With SevenNet-0 (machine-learned potential), we obtain for Ta2Nb5 (space group C2/m) a GH of 8.22 GPa, an E_Hill of 24.29 GPa, a Poisson's ratio νH in the Hill approximation of 0.477, a polycrystalline longitudinal sound velocity of 4.215 km/s, a speed of sound (shear waves, polycrystal) of 0.876 km/s and a Debye temperature ΘD from the average sound velocity of 113.1 K.